Simulation summary

At the PET-OMAD-S (machine-learned potential) level, Be1 Cu2 Si1 Te4 [I-42m] shows a bulk modulus of 59 GPa.

At the PBEsol level, In2GaSb3 [Imm2] shows a bulk modulus of 45 GPa.

At the HISS+SOC level, Ag2 Bi2 Cs3 Rb1 [Pm] shows a bulk modulus of 13 GPa.

At the PBEsol level, Ir1 Ni1 [I4₁/amd] shows a bulk modulus of 316 GPa.

According to MACE-MPA-0 (machine-learned potential), Ga1 In1 Pd4 Sc1 Zn1 [Immm] (remark: doubtful: it relaxed to a cell whose proportions differ from the given one's by over 8%) has a bulk modulus of 114 GPa.

According to MACE-MPA-0 (machine-learned potential), Pt3Cu2 [P4/m] has a bulk modulus of 192 GPa.

According to PBEsol, S1 Sb3 Sc5 [P6₃/mcm] has a bulk modulus of 88 GPa.

According to PET-OMAD-S (machine-learned potential), Al2 Lu5 N1 Sc1 [I4mm] has a bulk modulus of 73 GPa.

According to LDA, As5 P1 [Aem2] has a bulk modulus of 44 GPa.

According to LDA, Cl1 I3 K4 [Pm-3m] has a bulk modulus of 17 GPa.

According to PET-OMAD-S (machine-learned potential), Hg1 S2 Sn1 [R-3m] has a bulk modulus of 25 GPa.

At the PBEsol level, C1 N2 O3 Ti6 [C2/m] shows a bulk modulus of 250 GPa.

According to MACE-MPA-0 (machine-learned potential), Al3 Co2 Pt1 [P4/mmm] (remark: doubtful: it relaxed to a cell whose proportions differ from the given one's by over 8%) has a bulk modulus of 194 GPa.

According to PBEsol, Cu1 Ga2 La1 Zn1 [I-4m2] has a bulk modulus of 90 GPa.

At the SevenNet-0+D3(BJ) (machine-learned potential) level, Ca1 Cu2 O4 [Pmna] shows a bulk modulus of 79 GPa.

At the PET-OMat-S (machine-learned potential) level, Al2 Mg1 Pt4 Y1 [R-3m] shows a bulk modulus of 124 GPa.